Computed values

formula; space group; functional; remark; result
NiCu; Pm-3m; DFT-LDA; doubtful; density of states within about 0.2 eV of the Fermi level 1.257 states/eV per atom
PbSnZnSe3; P3m1; rev-vdW-DF2; -; volume 25.0 Å³ per atom